Crystal & Case & Functional & Remark & Result \\
\hline
amorphous HfO$_{2}$ surface bearing 6.7 OH groups per nm² & reaction O-H* + ZnEt2 → O-ZnEt* + C2H6 (ZnEt2 = diethylzinc) at a full inhibitor layer of aniline (bound by aniline + OH* → C6H6N* + H2O; 4.2 per nm²), less one molecule per cell,, 1.19 nm² cell & ωB97M-V//r2SCAN+rVV10 & not checked against measurements; one patch of a glass that a learned potential made & ΔE$_{TS}$ (vs. separated reactants) -0.19 eV; energy barrier with respect to the adsorbed state 0.70 eV; change in transition-state energy due to the inhibitor (inhibited − uninhibited, most favorable site on each) 0.08 eV; reaction energy with the products still adsorbed, referenced to the separated reactants -1.88 eV; reaction energy to the fully separated products, referenced to the separated reactants -1.71 eV \\
Ru(0001) (clean surface) & HfCl4 adsorbed on a full inhibitor layer of CF3C2H4SH (bound by CF3C2H4SH → C3H4SF3* + ½ H2; 5.7 per nm²), 1.57 nm² cell & transition-state theory on optB88-vdW//r2SCAN+rVV10 & not checked against measurements; with estimated vibrations & lg(k$_{des}$/s⁻¹), molecular desorption, T = 150 °C 12.7 \\
Mo(110) (clean surface) & (cyclopentadienyl)indium adsorbed on a full inhibitor layer of butanethiol (bound by BuSH → C4H9S* + ½ H2; 5.9 per nm²), less one molecule per cell,, 1.54 nm² cell & optB88-vdW//r2SCAN+rVV10 & not checked against measurements & ΔE$_{ads}$ for the molecularly adsorbed state (negative = stable) -0.46 eV \\
β-Si3N4(0001) with 6.0 OH and 6.0 NH per nm², carrying the product of O-H* + Mo(MeCp)(CO)2(NO) → O-Mo(CO)2(NO)* + MeCpH & reaction Mo(CO)2(NO)* + H2 → MoH(CO)2(NO)* + H* (with that H on an atom that held the fragment), 1.50 nm² cell, gas at 10 Pa & transition-state theory on rev-vdW-DF2//r2SCAN+rVV10 & not checked against measurements; the precursor's own reaction is doubtful; the product can fall back, so it assumes a further step that takes 1 s; the slab has a lower form; with estimated vibrations & log10(net TOF / s⁻¹) at 150 °C, without competing reactions -19.6; log10(net TOF / s⁻¹) at 250 °C, without competing reactions -17.8; log10(net TOF / s⁻¹) at 350 °C, without competing reactions -16.6; log10(net TOF / s⁻¹) at 450 °C, without competing reactions -15.7 \\
Pt(111) (clean surface) & MoCl5 adsorbed on a full inhibitor layer of butanethiol (bound by BuSH → C4H9S* + ½ H2; 5.4 per nm²), 1.67 nm² cell & transition-state theory on optB88-vdW//r2SCAN+rVV10 & not checked against measurements; each molecule is taken to wait as the bound ion; the adsorbed precursor is ionized, so this holds only at about one per cell; with estimated vibrations & Arrhenius E$_{a}$ for molecular desorption at 400 °C 1.24 eV; lg(k$_{des}$/s⁻¹), molecular desorption, T = 250 °C 4.9; lg(k$_{des}$/s⁻¹), molecular desorption, T = 400 °C 7.6; lg(k$_{des}$/s⁻¹), molecular desorption, T = 550 °C 9.2 \\
Si(100)-(2×1), with one NH2 and one H on each dimer, and every NH2 on the same side of the row & MoOCl4 adsorbed, 1.18 nm² cell, gas at 10 Pa & transition-state theory on HSE06-D3(BJ)//r2SCAN+rVV10 & not checked against measurements; an electron probably moves on adsorption & log10(equilibrium coverage) of the molecularly adsorbed species at 250 °C, as a fraction of sites and with reactions neglected 0.0 \\
bare W-terminated WC(0001) & reaction MoO2Cl2 → MoO2Cl* + Cl*, 0.88 nm² cell, gas at 10 Pa & transition-state theory on optB88-vdW//r2SCAN+rVV10 & r2SCAN+rVV10 missed its lab check on sticking probabilities; a lower, reacted state exists; an upper limit; no saddle was found & log10 of the reaction probability at 250 °C 0.0 \\
Cu(100) (clean surface) & tetrakis(dimethylamido)hafnium adsorbed on a full inhibitor layer of aniline (bound by aniline → C6H6N* + ½ H2; 3.9 per nm²), less one molecule per cell,, 1.01 nm² cell & r2SCAN+rVV10 & not checked against measurements & ΔE$_{ads}$ for the molecularly adsorbed state (negative = stable) -1.08 eV \\
clean Ru(0001) compared with amorphous TiO$_{2}$ with an OH density of 4.1 nm⁻² & initial uptake of (2,4-dimethylpentadienyl)(ethylcyclopentadienyl)ruthenium with no inhibitor, precursor at 10 Pa & transition-state theory on optB88-vdW//r2SCAN+rVV10 (no better than guessing on published processes) & r2SCAN+rVV10 missed its lab check on sticking probabilities; first steps on ideal surfaces, not a film's selectivity; one patch of a glass that a learned potential made; this approach missed its lab check on selectivity; uptake on Ru(0001) may be too high; uptake on TiO2 is rough & log10 uptake rate on Ru(0001) minus log10 uptake rate on TiO$_{2}$ at 250 °C 0.1; log10 uptake rate on Ru(0001) minus log10 uptake rate on TiO$_{2}$ at 350 °C 0.3 \\
amorphous Al2O3 with 7.2 OH per nm² & reaction O-[C4H11Si]* + MoO2Cl2 → O-MoOCl2(O[C4H11Si])* at a full inhibitor layer of butylsilane (bound by SiH3(nBu) + H* → SiC4H11* + H2; 2.7 per nm²), less one molecule per cell,, 1.11 nm² cell & r2SCAN+rVV10 & not checked against measurements; one patch of a glass that a learned potential made; the slab has a lower form & reaction energy with the products still adsorbed, referenced to the separated reactants -1.17 eV \\
bare NiAl(110) & reaction [C6H6N]* + Ru(EtCp)2 → EtCp* + [C6H6N]Ru(EtCp) (Ru(EtCp)2 = bis(ethylcyclopentadienyl)ruthenium) at a full inhibitor layer of aniline (bound by aniline → C6H6N* + ½ H2; 4.3 per nm²), less one molecule per cell,, 0.92 nm² cell & rev-vdW-DF2//r2SCAN+rVV10 & not checked against measurements; a higher saddle may lie on the way; a lower path may exist; crowded by its periodic images; from a constrained structure, not a true saddle & energy barrier with respect to the adsorbed state 4.07 eV \\
bare TiN(100) surface & reaction [C2H5S]* + Ru(EtCp)2 → EtCp* + [C2H5S]Ru(EtCp) (Ru(EtCp)2 = bis(ethylcyclopentadienyl)ruthenium) at a full inhibitor layer of diethyl sulfide (bound by Et2S → C2H5S* + C2H5*; 2.2 per nm²), 1.78 nm² cell, gas at 10 Pa & transition-state theory on rev-vdW-DF2//r2SCAN+rVV10 & not checked against measurements; the separated products may be too high; with estimated vibrations & k$_{B}$ T² d ln k$_{des}$/dT for the gaseous product at 250 °C 1.76 eV; 250 °C desorption rate constant of the gaseous product, as log10(k/s⁻¹) 0.4 \\
hydroxylated monoclinic ZrO2(-111), with 4.5 bridging OH per nm², carrying the product of O-H* + Mo(MeCp)(CO)2(NO) → O-Mo(CO)2(NO)* + MeCpH & H2 adsorbed, 1.33 nm² cell & HSE06-D3(BJ)//r2SCAN+rVV10 & not checked against measurements; the reference surface relaxed to a lower form & ΔE$_{ads}$ for the molecularly adsorbed state (negative = stable) -0.10 eV \\
bare c-TaN(100) (distorted) & reaction MoO2Cl2 → MoO2Cl* + Cl* at a full inhibitor layer of pyridine (bound by pyridine → C5H4N* + ½ H2; 5.2 per nm²), 1.54 nm² cell & rev-vdW-DF2//r2SCAN+rVV10 & not checked against measurements; the adsorbed precursor is ionized, so this holds only at about one per cell; the ideal slab's distortion is peculiar to this cell; the reference layer relaxed to a lower form & energy barrier with respect to the adsorbed state 2.97 eV \\
disordered RuO2 layer on Ru(0001), with 3.8 OH per nm² (a model of ruthenium's native oxide) & bis(ethylcyclopentadienyl)ruthenium adsorbed on a full inhibitor layer of butanethiol (bound by BuSH + OH* → C4H9S* + H2O; 3.8 per nm²), less one molecule per cell,, 1.57 nm² cell, gas at 10 Pa & transition-state theory on r2SCAN+rVV10 & not checked against measurements; its electronic state is in doubt; one patch of a glass that a learned potential made; the reference layer relaxed to a lower form; with estimated vibrations & log10(equilibrium coverage) of the molecularly adsorbed species at 250 °C, as a fraction of sites and with reactions neglected -6.4 \\
Co(0001) (clean surface) & reaction C2H5O* → C2H5* + O* at a full inhibitor layer of ethanol (bound by EtOH → C2H5O* + ½ H2; 5.4 per nm²), 1.47 nm² cell & RPBE//r2SCAN+rVV10 & r2SCAN+rVV10 missed its lab check on layers' densities and losses; the products may lie far above their lowest places & reaction energy to the adsorbed products 0.68 eV \\
bare NiSi(010), in the setting Pnma, whose b is the shortest axis & reaction MoCl5 → MoCl4* + Cl* at a full inhibitor layer of (dimethylamino)trimethylsilane (bound by SiMe3(NMe2) → SiC5H14N* + ½ H2; 0.9 per nm²), 1.13 nm² cell & r2SCAN+rVV10 & not checked against measurements; an unconfirmed saddle; the slab has a lower form & energy barrier with respect to the adsorbed state 0.50 eV \\
W(110) (clean surface) & reaction [C6H5O]* + Hf(NMe2)4 → NMe2* + [C6H5O]Hf(NMe2)3* (Hf(NMe2)4 = tetrakis(dimethylamido)hafnium) at a full inhibitor layer of phenol (bound by phenol → C6H5O* + ½ H2; 2.7 per nm²), 1.48 nm² cell, gas at 10 Pa & transition-state theory on optB88-vdW//r2SCAN+rVV10 & not checked against measurements; an unconfirmed saddle; the product can fall back, so it assumes a further step that takes 1 s; with estimated vibrations & log10(net TOF / s⁻¹) at 150 °C, without competing reactions -12.8; log10(net TOF / s⁻¹) at 250 °C, without competing reactions -14.2; log10(net TOF / s⁻¹) at 350 °C, without competing reactions -15.0 \\
amorphous SiO$_{2}$ surface bearing 4.1 OH groups per nm² & reaction O-H* + Ni(dmap)2 → O-Ni(dmap)* + Hdmap (Ni(dmap)2 = bis(1-dimethylamino-2-propoxo)nickel) at a full inhibitor layer of (dimethylamino)trimethylsilane (bound by SiMe3(NMe2) + H* → SiC3H9* + C2H7N; 2.8 per nm²), less one molecule per cell,, 1.45 nm² cell & HSE06-D3(BJ)//r2SCAN+rVV10 & not checked against measurements; one patch of a glass that a learned potential made; the slab has a lower form & reaction energy to the fully separated products, referenced to the separated reactants 0.50 eV \\
a-MoO$_{3}$ with 4.1 OH/nm² (Mo native oxide model) & reaction O-H* + Hf(MeCp)2Me2 → O-Hf(MeCp)2Me* + CH4 (Hf(MeCp)2Me2 = dimethylbis(methylcyclopentadienyl)hafnium), 1.46 nm² cell & optB88-vdW//r2SCAN+rVV10 & not checked against measurements; one patch of a glass that a learned potential made & reaction energy to the fully separated products, referenced to the separated reactants -3.15 eV \\
hydrogen-passivated Si$_{0.5}$Ge$_{0.5}$(100)-(2×1) surface with a single H on every dimer atom & reaction Si-H* + HfCp(NMe2)3 → Si-NMe2* + HfH(C5H5)(NMe2)2 (HfCp(NMe2)3 = (cyclopentadienyl)tris(dimethylamido)hafnium), 1.22 nm² cell & rev-vdW-DF2//r2SCAN+rVV10 & r2SCAN+rVV10 missed its lab check on barriers; one random arrangement of the alloy & energy barrier with respect to the adsorbed state 0.90 eV; ΔE$_{TS}$ (vs. separated reactants) 0.28 eV \\
Cu$_{2}$O(100) slab with 5.6 bridge-bonded OH per nm² (native Cu oxide model) & reaction O-H* + hexyne → O-(hexyne·H)* (with one of the surface's O pulled off it and onto the C; hexyne = 3-hexyne), 1.43 nm² cell & r2SCAN+rVV10 & this method missed its lab check on barriers; a lower path may exist & energy barrier with respect to the adsorbed state 1.24 eV; ΔE$_{TS}$ (vs. separated reactants) 0.44 eV \\
4H-SiC(0001), with one H on each top Si atom & reaction Si-H* + Hf(MeCp)2Me(OMe) → Si-OMe* + HfH(MeCp)2Me (Hf(MeCp)2Me(OMe) = methoxo(methyl)bis(methylcyclopentadienyl)hafnium), 0.98 nm² cell, gas at 10 Pa & transition-state theory on ωB97M-V//r2SCAN+rVV10 & r2SCAN+rVV10 missed its lab check on sticking probabilities; a lower path may exist; on the hexagonally stacked one of this polytype's two terraces; with estimated vibrations & log10(net TOF / s⁻¹) at 150 °C, without competing reactions -26.6; log10(net TOF / s⁻¹) at 250 °C, without competing reactions -22.5; log10(net TOF / s⁻¹) at 350 °C, without competing reactions -19.7; log10(net TOF / s⁻¹) at 450 °C, without competing reactions -17.7 \\
hexagonal-phase La$_{2}$O$_{3}$(0001) hydroxylated to 10.0 OH groups/nm² & MoCl5 adsorbed, 1.20 nm² cell & r2SCAN+rVV10 & not checked against measurements; includes a rearrangement of the surface; the slab has a lower form; the surface has many forms, and lower ones may exist & ΔE$_{ads}$ for the molecularly adsorbed state (negative = stable) -4.52 eV \\